Calculated properties

Q: What does Boltzmann equation in PET-OMat, on a structure that the potential relaxed and DFT didn't, with Yb's mass set to 40 give for YbBe2P2 (P-3m1) (temperature: 300, grain: 50, mass of: Yb, mass: 40.0)?
A: The average lattice thermal conductivity at 300 K from the Boltzmann transport equation (machine-learned potential, mass of one element changed) is 23.67 W/(m·K), the lattice thermal conductivity along the most conductive direction at 300 K from the Boltzmann transport equation (machine-learned potential, atomic mass of one element changed) is 27.00 W/(m·K), the smallest principal value of the MLIP-based BTE lattice thermal conductivity tensor at 300 K with the mass of one element artificially altered is 17.01 W/(m·K), the lattice thermal conductivity anisotropy ratio κ$_{max}$/κ$_{min}$ at 300 K (BTE, machine-learned potential, one element's mass changed) is 1.59, the average κ$_L$ at 300 K without isotope scattering (MLIP, BTE, one element's mass altered) is 23.81 W/(m·K) and the average phonon linewidth-to-frequency ratio at 300 K from the Boltzmann transport equation using a machine-learned potential with the mass of one element altered is 0.80 %.

Q: What does r²SCAN give for Cu4Zn3Ga (Im-3m)?
A: The shear modulus of elasticity is 40 GPa and the modulus of elasticity is 110 GPa.

Task: estimate the r2SCAN+rVV10 result for monoclinic Ga$_5$Ta$_2$Ti$_2$Sb$_3$ (P2).
Answer: net spin moment 0.00 Bohr magnetons per atom

Task: estimate the r2SCAN+rVV10 result for rhombohedral ordered GeSe$_{0.5}$S$_{0.5}$ (R3m).
Answer: cell volume per atom 21.7 Å3/atom